When FeNi [Fd-3m] is calculated with r²SCAN, the colour CIELAB (L*) is 83, the colour CIELAB (a*) is -2, the colour CIELAB (b*) is 1 and the colour CIELAB (C*) is 3.
We ran r²SCAN on CaPtGe2 [Cmcm] and found that its colour CIELAB (L*) is 74, its colour CIELAB (a*) is 1, its colour CIELAB (b*) is 5 and its colour CIELAB (C*) is 5.
When CaCuAgIn [F-43m] is calculated with r²SCAN, the colour CIELAB (L*) is 90, the colour CIELAB (a*) is -4, the colour CIELAB (b*) is 12 and the colour CIELAB (C*) is 13.
We ran r²SCAN on Ca2Au6Ge [Fm-3m] and found that its colour CIELAB (L*) is 85, its colour CIELAB (a*) is -3, its colour CIELAB (b*) is -5 and its colour CIELAB (C*) is 5.